| Compound | Method | Remark | Adsorption energy at the step foot, relative to the free atom (negative = bound) [eV] |
|---|---|---|---|
| individual Ir adatom at the Os(0001) B-step with triangular microfacets | RPBE | the same calculation in r2SCAN+rVV10 missed its lab check on metal adatoms | -6.183 |
| a single Pd adatom at an A step (with a square microfacet) of Au(111) | DFT (PBEsol) | the same calculation in r2SCAN+rVV10 missed its lab check on metal adatoms | -4.021 |